DFT results

- gaseous MoF2Cl2, name: dichlorodifluoromolybdenum: binary-encounter-Bethe (BEB) theory on Hartree-Fock orbitals with an ωB97M-V threshold (remark: not checked against measurements; Hartree-Fock's electronic state may differ from DFT's) peak total electron-impact ionization cross section 11.3 Å², electron energy at the peak of the ionization cross section 87 eV
- thermal ALD of RuSi on Ru/Si-terminated CsCl-type RuSi(110) from Ru(chd)(CO)3, then SiHCl3, then H2, doses: 10 Pa for 2 s then 100 Pa for 10 s then 100 Pa for 10 s, with 5 s purges, chd: 1,3-cyclohexadiene: a mean-field microkinetic model on rev-vdW-DF2 (worse than guessing on published processes) (remark: this model missed its lab check; growth from the precursor alone may be false; the model has no sink for the precursor's carbon, so any that stays limits growth; some by-products' volatility is assumed; no growth of RuSi; that may be false, as this functional puts deposition too far uphill; the amount may depend on the film's assumed reach) net Ru growth per cycle (300 °C) 0.00 atoms/nm², net Si growth per cycle (300 °C) 0.0071 atoms/nm²
- CuYAs2 (space group P4/nmm), r2SCAN lattice parameters and atomic positions: LAK ballistic conductance per area (across the (001) plane) 0.0750 ×10¹⁵ S/m², ballistic conductance per area (across the (100) plane) 0.490 ×10¹⁵ S/m², ballistic conductance per area (across the (110) plane) 0.420 ×10¹⁵ S/m², ballistic conductance per area (across the (101) plane) 0.457 ×10¹⁵ S/m², ballistic conductance per area (across the (111) plane) 0.405 ×10¹⁵ S/m²
- gas-phase TS for protolytic formation of SiBr3NHNH2 from SiBr4 and N2H4 with release of HBr, reaction path with spin multiplicity 1: ωB97X-D3(BJ) Si-Br distance (breaking bond) 3.19 Å, Si-Br Mayer bond order (breaking bond) 0.23, H-N distance (breaking bond) 1.08 Å, H-N Mayer bond order (breaking bond) 0.75, Si-N distance (forming bond) 1.84 Å, Si-N Mayer bond order (forming bond) 1.01
- quartz (SiO2) (space group P3_221), Na_i, total magnetic moment 0 μB for q = +1 and 1 μB for q = 0: DD-r2SCAN (remark: one charge is never the lowest (negative U); one vibration describes it poorly; from an extrapolated curve; such values missed their lab check) Huang Rhys factor (charge 0, from the geometry of charge +1) 110
- aqueous-phase reaction between H2O2 and Si(OH)(GeH3)(SiH3)2 forming H2O and Si(OH)(GeH3)(SiH3)(OSiH3), undissociated species, c = 1 mol/L, pure H2O as implicit solvent only: ωB97M-V/SMD//B3LYP-D4 (remark: checked against only a few measurements) Gibbs energy of reaction at 25 °C -518.7 kJ/mol, electronic energy of reaction -534.0 kJ/mol
- Zn-O bond cleavage in Zn(OH)(H2O)2-OZn(OH)(H2O)2 (a cluster model for In, Ga, Zn or Sn oxides such as IGZO or ITO) by aqueous H2SO4, 3 additional explicit water molecules, 1 M pre-associated etchant, alternative to the lowest pathway found, incoming group binds to the metal first: ωB97M-V/C-PCM//B3LYP-D4 (remark: this method missed its lab check; the metal has fewer neighbors than in many solids, so may react far more easily than its film; the metal may hold too few waters; ωB97M-V's barriers on metals are below measured ones; forms with a further bridge, which can be much lower, were left out) Gibbs energy barrier at 25 °C (largest rise from the reactants or any minimum reached first) 76.6 kJ/mol
- CpH* on Ir(111): detailed balance with unit sticking on optB88-vdW//rev-vdW-DF2 (remark: the same calculation in rev-vdW-DF2 missed its lab check on binding energies) log10 of the desorption rate constant in s⁻¹ (200 °C) -5.7, log10 of the desorption rate constant in s⁻¹ (300 °C) -1.5, log10 of the desorption rate constant in s⁻¹ (400 °C) 1.4
- bilayer-stepped 4H-SiC(000-1), otherwise H-saturated, reaction SiH3Cl(g) → SiH3* + Cl* (dissociative adsorption; SiH3 goes to the C atom and Cl to the Si atom) at an atom of a step's edge and a top atom bonded to it (bare Si and bare C), slab model with a 2.62 nm² lateral cell: r2SCAN+rVV10 (remark: not checked against measurements) adsorption energy before reaction (negative if bound) -0.39 eV, reaction energy (from the separated reactants to the product) -3.33 eV
- amorphous form of InGaZnO4, O atom (neighbours Ga at 2.05 Å (which has 6 O), Zn at 2.05 Å (5 O), Ga at 2.09 Å (4 O), In at 2.15 Å (5 O); 2.85 Å from the defect) at an O vacancy (charge 0; the missing O was bonded to 2 Ga and 1 Zn; nearest metals Ga at 1.6 Å, Zn at 1.6 Å, Ga at 1.7 Å, Zn at 3.1 Å and In at 3.3 Å): LAK ΔSCF on r2SCAN geometries (remark: not checked against measurements; a learned potential made the glass) core-level O 1s binding-energy shift (relative to its element's mean in the defect-free film) -0.24 eV
- amorphous In-Ga-Zn-O (In:Ga:Zn = 2:1:1), O atom (bonded to 1 In, 1 Ga and 1 Zn; to 2 In, 1 Ga and 1 Zn without the defect; 2.84 Å from the defect) at an O vacancy (charge 0; the missing O was bonded to 3 In and 1 Zn; nearest metals Zn at 1.7 Å, In at 1.8 Å, In at 2.2 Å, In at 2.6 Å and Zn at 3.5 Å): DFT-r2SCAN (remark: such values missed their lab check; a learned potential made the glass) quadrupole coupling C_Q of ¹⁷O 4.66 MHz, field-gradient asymmetry η 0.53
- the aqueous cleavage of the Si-Cl bond of SiCl2(OH)-Cl by F⁻, 3 further explicit waters, etchant at 1 mol/L, an alternative to the lowest path found, associative path: LC-ωPBE-D3(BJ)/SMD//B3LYP-D4 (remark: this method missed its lab check) Gibbs energy barrier at 25 °C (largest rise from the reactants or any minimum reached first) 47.7 kJ/mol
- In(NMe2)3 adsorbed on fluorinated bixbyite In2O3(111), with 10.1 F per nm², coverage 0.56 per nm², intact: r2SCAN+rVV10 (remark: the gap nearly closes, so it's sensitive to the cell and method; one of several forms of this termination; a bond of the surface opens) deformation energy of the surface 2.21 eV, deformation energy of the adsorbate 1.05 eV, interaction energy of the deformed adsorbate and surface -7.20 eV, nonlocal dispersion term of the adsorption energy -0.86 eV
- Σ27 (115)[1-10] symmetric tilt grain boundary in CsCl-type IrAl: DFT-r2SCAN radius of the largest interstitial hole, to the nearest nucleus 2.13 Å
- interstitial O in amorphous In-Ga-Zn-O with an In:Ga:Zn atomic ratio of 10:1:1, peroxide configuration when the defect charge is 0, one O coordinated by Zn (2.10 Å) and In (2.28 Å), the other by three In (2.18, 2.19, 2.37 Å), Fermi energy at the conduction band edge, referenced to ½O2: DD-PBE0 (remark: a learned potential made the glass; not checked against measurements, and a related check on crystals missed; one site in one model; includes a lasting rearrangement of the glass) formation energy (charge -2) -0.46 eV
- substrate-free HfO2 film 8 cation layers thick, cut parallel to the (010) plane of the monoclinic P21/c crystal, clean surface: r2SCAN+rVV10 (remark: not checked against measurements) mean cation Bader charge in cation layer 1 (counted from the surface, mean of both faces) 2.61 e, mean cation Bader charge in cation layer 2 (counted from the surface, mean of both faces) 2.64 e, mean cation Bader charge in cation layer 3 (counted from the surface, mean of both faces) 2.65 e, mean cation Bader charge in cation layer 4 (counted from the surface, mean of both faces) 2.65 e